Computed values

formula, symmetry, case, method, remark, result
Rh, Fm-3m, "Sb_Rh at the 60° 1/2⟨110⟩ dislocation, Burgers vector 1/2⟨110⟩, line along ⟨110⟩, glide plane (111), one defect per 8.0 Å of line", r2SCAN on PBEsol geometries, this method missed its lab check in other metals, "defect–dislocation binding energy, positive for attraction 0.58 eV"
"α-Al2O3(0001) (hydroxylated, 15.3 μ-OH/nm²)", -, "ordered monolayer of the silanetriol C4H12O3Si (O-H* + R-Si(OH)3 → O-Si(OH)2R* + H2O, R = butyl), 3.41 molecules per nm², 2 per cell", rev-vdW-DF2, this kind of calculation missed its lab check; such tilts were far too large; the silanes aren't cross-linked, average tail tilt angle from the surface normal 20 degrees
TiN(001)–amorphous Ta2O5–TiN(001) junction with O added at an areal density of 5.2 nm⁻², -, Ta atom (bonded to 6 O at 1.90 to 2.15 Å and 1 N at 2.81 Å; 2.7 Å into the amorphous Ta2O5 from the electrode's outer plane) in a stack, LAK ΔSCF on r2SCAN geometries, atoms' shifts narrowly missed their lab check; one small model of the interface; the oxide's binding energies are probably too high, shift in Ta 4f core-electron binding energy (CEBE) on going from TaF5 gas (vacuum-level zero) to the solid (Fermi-level zero) -10.00 eV
decomposition of surface-bound cyclo[C(C(C)(CH3))CHCC(CH2)CHCH] to adsorbed cyclo[C(C(C)(CH3))CCC(CH2)CHCH] and adsorbed H over Ru(0001), -, -, rev-vdW-DF2, this method missed its lab check, forward activation barrier from the adsorbed reactant 0.92 eV